Computed values

When the (11-20) surface of HgZnSSe in P3m1 (4.0 Å film) is calculated with HSEsol, the VBM depth below vacuum is 6.59 eV.

When the gamma-MoNi3(100) surface (t_film = 6.4 Å) is calculated with PW91, the WF is 4.78 eV.

We ran SevenNet-0 (machine-learned potential) on the (010) surface of ZrP2 in Pnma (5.3 Å film) and found that its surface energy per unit area is 1.12 J m-2.

When the B3NP2(100) surface in Imm2 (t_film = 7.5 Å) is calculated with r²SCAN, the surface energy per unit area is 1.21 J m-2.

When Ag_Zn in MgO2Zn in Pmn2_1 (on 1 of 8 sublattice sites) is calculated with GGA-PBEsol, the cell length a is 3.257 Å, the unit cell dimension b is 5.530 Å, the cell parameter along the c axis is 5.587 Å, the average distance from the dopant site to its 4 nearest neighbors is 2.202 Å and the relative change in volume per atom is 1.873 %.

When the C14 Cr2Ta(10-10) surface (t_film = 12.6 Å) is calculated with GGA-PBE (remark: doubtful), the DOS near E_F (about ±0.2 eV) is 1.157 states/eV per atom.

We ran PET-OMat-S (machine-learned potential) on HfTi5Cr2N8 in I4/mmm (remark: not the ground state) and found that its compression modulus is 245 GPa.

We ran MACE-MPA-0 (machine-learned potential) on PtZnZr4 in C2/m (remark: without LO-TO splitting) and found that its highest phonon wavenumber at q = 0 (without LO–TO splitting) is 209 cm⁻¹.

When GeSi11 in P1 is calculated with RPBE, the cell volume per atom is 21.0 A^3/atom.

We ran GGA-PBEsol on GeSi2Sn in P-6m2 (remark: doubtful) and found that its DOS near E_F (about ±0.4 eV) is 0.123 states/eV per atom.

We ran GGA-PBE on GeSi2 in Imm2 and found that its cell length a is 3.937 Å, its unit cell dimension b is 11.80 Å and its cell parameter along the c axis is 5.563 Å.

When the (110) surface of Ba2YTaO6 in Fm-3m (6.0 Å film) is calculated with MACE-MPA-0 (machine-learned potential), the surface energy per unit area is 1.22 J m-2.